First-principles data

r2SCAN+rVV10 predicts that a-Si39Te61 (remark: a learned potential made the glass) has an isochoric specific heat capacity from harmonic phonons at 100 K of 0.176 kJ/(kg K), an isochoric specific heat capacity from harmonic phonons at 150 K of 0.212 kJ/(kg K), an isochoric specific heat capacity from harmonic phonons at 200 K of 0.234 kJ/(kg K), an isochoric specific heat capacity from harmonic phonons at 250 K of 0.248 kJ/(kg K), an isochoric specific heat capacity from harmonic phonons at room temperature of 0.256 kJ/(kg K) and an isochoric specific heat capacity from harmonic phonons at 400 K of 0.266 kJ/(kg K).
r2SCAN+rVV10 gives a-Ge42Sb23Se35 (remark: a learned potential made the glass) an isochoric specific heat capacity from harmonic phonons at 500 K of 0.285 kJ/(kg K) and an isochoric specific heat capacity from harmonic phonons at 600 K of 0.286 kJ/(kg K).
r2SCAN+rVV10 gives a-Hf0.47Si0.31Zr0.22O1.15N0.567 (remark: a learned potential made the glass) an isochoric specific heat capacity from harmonic phonons at 100 K of 0.133 kJ/(kg K), an isochoric specific heat capacity from harmonic phonons at 150 K of 0.203 kJ/(kg K), an isochoric specific heat capacity from harmonic phonons at 200 K of 0.261 kJ/(kg K), an isochoric specific heat capacity from harmonic phonons at 250 K of 0.306 kJ/(kg K), an isochoric specific heat capacity from harmonic phonons at room temperature of 0.341 kJ/(kg K) and an isochoric specific heat capacity from harmonic phonons at 400 K of 0.389 kJ/(kg K).
DFT (r2SCAN) gives amorphous W50Ir40Ta10 (remark: a learned potential made the glass) an isochoric specific heat capacity from harmonic phonons at 100 K of 0.0979 kJ/(kg K), an isochoric specific heat capacity from harmonic phonons at 150 K of 0.115 kJ/(kg K), an isochoric specific heat capacity from harmonic phonons at 200 K of 0.123 kJ/(kg K), an isochoric specific heat capacity from harmonic phonons at 250 K of 0.126 kJ/(kg K), an isochoric specific heat capacity from harmonic phonons at room temperature of 0.128 kJ/(kg K) and an isochoric specific heat capacity from harmonic phonons at 400 K of 0.131 kJ/(kg K).
r2SCAN+rVV10 predicts that a-Ge17Si15As8Se60 (remark: a learned potential made the glass) has an isochoric specific heat capacity from harmonic phonons at 100 K of 0.222 kJ/(kg K), an isochoric specific heat capacity from harmonic phonons at 150 K of 0.272 kJ/(kg K), an isochoric specific heat capacity from harmonic phonons at 200 K of 0.300 kJ/(kg K), an isochoric specific heat capacity from harmonic phonons at 250 K of 0.317 kJ/(kg K), an isochoric specific heat capacity from harmonic phonons at room temperature of 0.328 kJ/(kg K) and an isochoric specific heat capacity from harmonic phonons at 400 K of 0.339 kJ/(kg K).
r2SCAN+rVV10 gives amorphous 71.3SnO2·14.9In2O3·13.8ZnO (remark: a learned potential made the glass) an isochoric specific heat capacity from harmonic phonons at 500 K of 0.442 kJ/(kg K) and an isochoric specific heat capacity from harmonic phonons at 600 K of 0.456 kJ/(kg K).
r2SCAN+rVV10 gives amorphous Sn70Si16Zn14 oxide (remark: a learned potential made the glass) an isochoric specific heat capacity from harmonic phonons at 500 K of 0.493 kJ/(kg K) and an isochoric specific heat capacity from harmonic phonons at 600 K of 0.512 kJ/(kg K).
r2SCAN+rVV10 gives amorphous In57Ga33Si10 oxide (remark: a learned potential made the glass) an isochoric specific heat capacity from harmonic phonons at 500 K of 0.486 kJ/(kg K) and an isochoric specific heat capacity from harmonic phonons at 600 K of 0.503 kJ/(kg K).
r2SCAN+rVV10 predicts that amorphous 57.7SiO2-15.3Al2O3-19.6ZnO-7.4La2O3 (mol%) (remark: a learned potential made the glass) has an isochoric specific heat capacity from harmonic phonons at 500 K of 0.744 kJ/(kg K) and an isochoric specific heat capacity from harmonic phonons at 600 K of 0.784 kJ/(kg K).
r2SCAN+rVV10 gives amorphous 57.1HfO2-25.4SiO2-5.8Al2O3-11.6TiO2 (mol%) (remark: a learned potential made the glass) an isochoric specific heat capacity from harmonic phonons at 500 K of 0.442 kJ/(kg K) and an isochoric specific heat capacity from harmonic phonons at 600 K of 0.462 kJ/(kg K).
r2SCAN+rVV10 predicts that amorphous 61SiO2-39BaO (mol%) (remark: a learned potential made the glass) has an isochoric specific heat capacity from harmonic phonons at 500 K of 0.563 kJ/(kg K) and an isochoric specific heat capacity from harmonic phonons at 600 K of 0.591 kJ/(kg K).
r2SCAN+rVV10 gives amorphous 64.2TiO2-19.7BaO-12.4SiO2-3.6Bi2O3 (mol%) (remark: a learned potential made the glass) an isochoric specific heat capacity from harmonic phonons at 100 K of 0.210 kJ/(kg K), an isochoric specific heat capacity from harmonic phonons at 150 K of 0.312 kJ/(kg K), an isochoric specific heat capacity from harmonic phonons at 200 K of 0.393 kJ/(kg K), an isochoric specific heat capacity from harmonic phonons at 250 K of 0.454 kJ/(kg K), an isochoric specific heat capacity from harmonic phonons at room temperature of 0.500 kJ/(kg K) and an isochoric specific heat capacity from harmonic phonons at 400 K of 0.561 kJ/(kg K).
r2SCAN+rVV10 gives a-Si0.75La0.25O0.463N0.941 (remark: a learned potential made the glass) an isochoric specific heat capacity from harmonic phonons at 500 K of 0.633 kJ/(kg K) and an isochoric specific heat capacity from harmonic phonons at 600 K of 0.671 kJ/(kg K).
r2SCAN+rVV10 gives amorphous Al46La38Hf16 oxide (remark: a learned potential made the glass) an isochoric specific heat capacity from harmonic phonons at 100 K of 0.168 kJ/(kg K), an isochoric specific heat capacity from harmonic phonons at 150 K of 0.250 kJ/(kg K), an isochoric specific heat capacity from harmonic phonons at 200 K of 0.314 kJ/(kg K), an isochoric specific heat capacity from harmonic phonons at 250 K of 0.363 kJ/(kg K), an isochoric specific heat capacity from harmonic phonons at room temperature of 0.400 kJ/(kg K) and an isochoric specific heat capacity from harmonic phonons at 400 K of 0.449 kJ/(kg K).
r2SCAN+rVV10 gives amorphous C34Si30N19H17 at 2.119 g/cm³ (remark: a learned potential made the glass) an isochoric specific heat capacity from harmonic phonons at 500 K of 1.15 kJ/(kg K) and an isochoric specific heat capacity from harmonic phonons at 600 K of 1.24 kJ/(kg K).
DFT (r2SCAN) predicts that Fe65B26Cr9 metallic glass (remark: a learned potential made the glass) has an isochoric specific heat capacity from harmonic phonons at 500 K of 0.531 kJ/(kg K) and an isochoric specific heat capacity from harmonic phonons at 600 K of 0.542 kJ/(kg K).
r2SCAN+rVV10 gives amorphous Ta72Si28 oxide (remark: a learned potential made the glass) an isochoric specific heat capacity from harmonic phonons at 500 K of 0.406 kJ/(kg K) and an isochoric specific heat capacity from harmonic phonons at 600 K of 0.424 kJ/(kg K).
r2SCAN+rVV10 gives a-Sb36Ge31Se33 (remark: a learned potential made the glass) an isochoric specific heat capacity from harmonic phonons at 500 K of 0.266 kJ/(kg K) and an isochoric specific heat capacity from harmonic phonons at 600 K of 0.267 kJ/(kg K).
r2SCAN+rVV10 gives amorphous As34Ge30Te36 (remark: a learned potential made the glass) an isochoric specific heat capacity from harmonic phonons at 100 K of 0.195 kJ/(kg K), an isochoric specific heat capacity from harmonic phonons at 150 K of 0.228 kJ/(kg K), an isochoric specific heat capacity from harmonic phonons at 200 K of 0.244 kJ/(kg K), an isochoric specific heat capacity from harmonic phonons at 250 K of 0.252 kJ/(kg K), an isochoric specific heat capacity from harmonic phonons at room temperature of 0.256 kJ/(kg K) and an isochoric specific heat capacity from harmonic phonons at 400 K of 0.261 kJ/(kg K).
r2SCAN+rVV10 gives a-Hf0.59Si0.23Y0.18O1.296N0.409 (remark: a learned potential made the glass) an isochoric specific heat capacity from harmonic phonons at 100 K of 0.132 kJ/(kg K), an isochoric specific heat capacity from harmonic phonons at 150 K of 0.196 kJ/(kg K), an isochoric specific heat capacity from harmonic phonons at 200 K of 0.247 kJ/(kg K), an isochoric specific heat capacity from harmonic phonons at 250 K of 0.286 kJ/(kg K), an isochoric specific heat capacity from harmonic phonons at room temperature of 0.316 kJ/(kg K) and an isochoric specific heat capacity from harmonic phonons at 400 K of 0.357 kJ/(kg K).
r2SCAN+rVV10 gives a-Si17C65N11H7 (2.891 g/cm3) (remark: a learned potential made the glass; the alloy has partly unmixed) an isochoric specific heat capacity from harmonic phonons at 500 K of 1.14 kJ/(kg K) and an isochoric specific heat capacity from harmonic phonons at 600 K of 1.27 kJ/(kg K).
r2SCAN+rVV10 gives a-Si64C26O10 (2.358 g/cm3) (remark: a learned potential made the glass) an isochoric specific heat capacity from harmonic phonons at 500 K of 0.937 kJ/(kg K) and an isochoric specific heat capacity from harmonic phonons at 600 K of 0.980 kJ/(kg K).
r2SCAN+rVV10 gives a-Si12Se88 (remark: a learned potential made the glass) an isochoric specific heat capacity from harmonic phonons at 100 K of 0.229 kJ/(kg K), an isochoric specific heat capacity from harmonic phonons at 150 K of 0.272 kJ/(kg K), an isochoric specific heat capacity from harmonic phonons at 200 K of 0.296 kJ/(kg K), an isochoric specific heat capacity from harmonic phonons at 250 K of 0.310 kJ/(kg K), an isochoric specific heat capacity from harmonic phonons at room temperature of 0.318 kJ/(kg K) and an isochoric specific heat capacity from harmonic phonons at 400 K of 0.328 kJ/(kg K).
r2SCAN+rVV10 gives amorphous 53HfO2·47ZrO2 (remark: a learned potential made the glass) an isochoric specific heat capacity from harmonic phonons at 100 K of 0.135 kJ/(kg K), an isochoric specific heat capacity from harmonic phonons at 150 K of 0.207 kJ/(kg K), an isochoric specific heat capacity from harmonic phonons at 200 K of 0.263 kJ/(kg K), an isochoric specific heat capacity from harmonic phonons at 250 K of 0.305 kJ/(kg K), an isochoric specific heat capacity from harmonic phonons at room temperature of 0.335 kJ/(kg K) and an isochoric specific heat capacity from harmonic phonons at 400 K of 0.373 kJ/(kg K).